DFT results

ωB97M-V/SMD//B3LYP-D4 with 12 explicit outer waters predicts that VO₂(H₂O)₄+ + HF = VOF(OH)(H₂O)₃+ + H₂O (aqueous) (remark: not checked against measurements, and ωB97M-V/SMD's mean absolute error on binding constants is 1.8 log units) has a log K value for the reaction at 25 °C of 0.8 and a standard free energy of reaction (ΔG°_r, 25 °C) of -4.7 kJ/mol.

optB88-vdW//rev-vdW-DF2 predicts that the conversion of surface-bound Me-amd and HCOOH into surface-bound HMe-amd and HCOO on ruthenium (101̄5) (HMe-amd: N,N'-dimethylacetamidine, Me-amd: N,N'-dimethylacetamidinate) (remark: not checked against measurements) has a surface reaction energy ΔE, each adsorbate in its own cell of -0.86 eV.

harmonic transition-state theory on optB88-vdW//rev-vdW-DF2 gives the reaction MoCp2* + O* → Mo(cyclo[CCHCHCHCH])(Cp)* + OH* on Mo(111) (remark: the same calculation in rev-vdW-DF2 missed its lab check on barriers; a lower minimum than the products' lies just after the saddle) a lg(k_rev/s⁻¹) at 300 °C, site-normalised, unit coverages of 7.8.

RPBE ΔSCF on r2SCAN+rVV10 geometries predicts that a C atom (bonded to H and 2 C, and to Co of the surface; C-C 1.43 to 1.44 Å, C-surface Co 2.39 Å) of intact adsorbed aniline on Co(0001) (clean surface) (coverage 1.19 per nm²) (remark: its lab check passed, but had no case like this) has a C 1s core-electron binding energy (CEBE) from EF on a scale anchored to one measured line of 284.75 eV.

transition-state theory on optB88-vdW//r2SCAN+rVV10 predicts that tricarbonyl(cycloheptatriene)molybdenum adsorbed on a full inhibitor layer of bis(dimethylamino)dimethylsilane (bound by SiMe2(NMe2)2 → SiC4H12N* + C2H6N*; 1.3 per nm²), less one molecule per cell, on bare W(110) slab (1.48 nm² cell, gas at 10 Pa) (remark: not checked against measurements; the adsorbed molecule has taken so much charge that it has all but reacted; with estimated vibrations) has a log10(θ) at adsorption-desorption equilibrium for the intact molecule, 250 °C, reactions ignored of 0.0.

PBEsol on HSE06 geometries gives interstitial nitrogen in wurtzite AlN (charge -2, spin 1/2, about Cs symmetry) (remark: this charge is never the stable one) a total spin-up minus spin-down population of the Al atoms of 0.10 electrons and a total spin-up minus spin-down population of the N atoms of 0.90 electrons.

PBE0-D3(BJ)//ωB97X-D3(BJ) predicts that the gas-phase dissociative electron attachment e⁻ + GaMe2(OSiMe3) → GaMe(OSiMe3) + CH3⁻ (remark: not checked against measurements) has a reaction threshold energy from thermochemistry at 0 K of 3.15 eV.

r2SCAN-D4//ωB97X-D3(BJ) gives the gas-phase dissociative electron attachment e⁻ + SiH(CF3) → Si(CF3) + H⁻ (remark: not checked against measurements) a reaction threshold energy from thermochemistry at 0 K of 2.44 eV.

CCSD(T)//ωB97X-D3(BJ) predicts that the F-loss channel forming HCOF⁻ in DEA to gaseous CHF₂O (parent molecule: difluoromethoxy radical) (remark: not checked against measurements) has a reaction threshold energy from thermochemistry at 0 K of 1.71 eV.

ωB97M-V//ωB97X-D3(BJ) predicts that the gas-phase dissociation Zr(MeCp)Me⁺ → ZrMe + MeCp⁺ (remark: not checked against measurements; a ground state's spin is unsure) has an energy of dissociation at 0 K of 6.83 eV.

r2SCAN meta-GGA predicts that a copper dopant on a carbon site in tetragonal Ti₂CN (space group I4₁/amd, #141) (an ordered alloy) (remark: not checked against measurements) has a solution energy of Cu relative to bulk Cu and diamond of 4.40 eV.

ωB97M-V//ωB97X-D3(BJ) predicts that the gas-phase dissociation SiMe2Et⁻ → SiMeEt⁻ + CH3 (remark: not checked against measurements) has an energy of dissociation at 0 K of 3.17 eV.

B2GP-PLYP-D3(BJ)//ωB97X-D3(BJ) gives the gas-phase dissociative electron attachment e⁻ + AlF3(thf) → AlF2(thf) + F⁻ (thf: tetrahydrofuran) (remark: not checked against measurements) a reaction threshold energy from thermochemistry at 0 K of 3.81 eV.

HSE06 hybrid DFT predicts that a vacancy of Se beside a vacancy of Se across the layer in free-standing monolayer 2H-MoSe2 (remark: such sites, shapes and spins missed their lab check) has a μ_spin, net, at charge 0 of 0.0 μ_B and a μ_spin, net, at charge -1 of 1 μ_B.

RPBE+D4 predicts that Al at the coherent interface of Cu(111) with two sheets of h-BN (one solute atom per 0.66 nm², matched at 1:1 surface cells, rotated by 0°, BN strained by 0.7% and 0.7%) (remark: the same calculation in r2SCAN missed its lab check; an idealized interface, with no sites tried inside the BN) has a Rice-Wang change in work of separation per solute atom, solute on the Cu fracture surface (negative if embrittling) of -0.14 eV.

PBEsol on HSE06 geometries gives a vacancy on the oxygen sublattice in hexagonal La₂O₃ (space group P3̄m1, #164) (charge -2, spin 1, on the O site with 4 La at a mean 2.39 Å, about C3v symmetry, nucleus: La with 7 O at 2.37 to 2.77 Å, 6.02 Å from the atom with the most spin) an atomic spin population (Voronoi partitioning) of -0.076 electrons.

ωB97M-V//ωB97X-D3(BJ) predicts that the gas-phase dissociative electron attachment e⁻ + Rh(C5Me5)(C2H4) → Rh(C5Me5)⁻ + C2H4 (remark: not checked against measurements) has a reaction threshold energy from thermochemistry at 0 K of 1.43 eV.

ωB97M-V//ωB97X-D3(BJ) gives gas-phase elimination of an atomic fluorine anion from SnF₂Br₂⁻ to leave SnFBr₂ (remark: not checked against measurements) an energy of dissociation at 0 K of 3.86 eV.

scalar-relativistic LDA gives an isolated pair of neutral Ru and Sb atoms (lowest electronic state found, relative to the separate atoms) (remark: not checked against measurements) an interatomic potential at 1.4 Å of 41.50 eV, an interatomic potential at 1.5 Å of 25.10 eV, an interatomic potential at 1.6 Å of 14.27 eV, an interatomic potential at 1.8 Å of 2.504 eV, an interatomic potential at 2 Å of -2.320 eV and an interatomic potential at 2.2 Å of -3.808 eV.

PBEsol ΔSCF on r2SCAN+rVV10 geometries predicts that a Si atom (in SiH3; bonded to 3 H, and to N of the surface) of the adsorbed product of the step N-H* + Si2H6 → N-SiH3* + SiH4 on NH₂- and NH-covered beta-phase Si₃N₄(0001) (6.0 and 6.0 per nm², respectively) (coverage 0.67 per nm²) (remark: not checked against measurements; the product may have lower forms) has a Si 2p3/2 XPS chemical shift referenced to the Si atom bonded to Si and 3 H in the free Si₂H₆ molecule of -1.51 eV.

a collision-limit estimate on ωB97M(2)//PBE0-D3(BJ) gives the gas-phase reaction WCl5(NEt2) → WCl5 + NEt2 (remark: not checked against measurements; spin-orbit coupling is treated only roughly) a log10 of the upper limit to the high-pressure-limit rate constant (s⁻¹) at 200 °C of -4.2, a log10 of the upper limit to the high-pressure-limit rate constant (s⁻¹) at 300 °C of 0.0 and a log10 of the upper limit to the high-pressure-limit rate constant (s⁻¹) at 400 °C of 2.9.

optB88-vdW//rev-vdW-DF2 predicts that the reaction AlBrI2* → AlBrI* + I* on Al-terminated Al3Ta(110) (remark: the same calculation in rev-vdW-DF2 missed its lab check) has an activation energy (Ea) relative to the adsorbed reactant state of 0.31 eV and an Ea,app (from the gas-phase reactant) of -2.24 eV.

LAK on r2SCAN geometries gives a Ga atom (bonded to 4 O at 1.85 to 1.89 Å) in a-InGaZnO₄ (defect-free, quenched sample 7) (remark: such values missed their lab check; a learned potential made the glass; the sign means little, as η is near 1) a ⁷¹Ga QCC (C_Q) of -9.7 MHz.

r2SCAN-D4//ωB97X-D3(BJ) predicts that gaseous SiHCl (name: chlorosilylene) (remark: this method's mean absolute error is over its lab check's limit) has an IE_v of 9.21 eV and an adiabatic electron affinity (AEA) of 1.37 eV.